Compound & Symmetry & Theory & Result \\
\hline
anti-Th3P4-type Nd$_{4}$Sb$_{3}$ & - & r²SCAN+rVV10, with independent particles & k$_{film}$(193 nm) 2.35; 193 nm refractive index (RI) of the film 1.51; film thickness required to reach an optical density of 3 at 193 nm 46 nm \\
tetragonal Au$_{7}$Cu$_{3}$ & P4/mmm & r²SCAN, with independent particles & k$_{film}$(193 nm) 1.43; 193 nm refractive index (RI) of the film 1.52 \\
cubic antiperovskite SnBa$_{3}$O & - & r²SCAN+rVV10, with independent particles & k$_{film}$(193 nm) 1.13; 193 nm refractive index (RI) of the film 0.89 \\
Ca7Ga3N2 & Cmmm & r²SCAN, with independent particles & k$_{film}$(193 nm) 1.34; 193 nm refractive index (RI) of the film 0.85; film thickness required to reach an optical density of 3 at 193 nm 85 nm \\